DFT results

At the MACE-MPA-0 (machine-learned potential) level, Hf<sub>2</sub>SiGeO<sub>8</sub> in I-4m2 shows an energy of mixing from HfSiO4 and HfGeO4 in the I41/amd structure of 3.476 meV/atom.